zinc-blende BP in F-43m, (110) surface, 4.8 Å film | DFT-r2SCAN | work function φ: 6.05 eV